First-principles data

Ga4N2PAs in P-42m was studied in PET-MAD-S 1.6 (machine-learned potential), where its volume equals 16 Å³ per atom.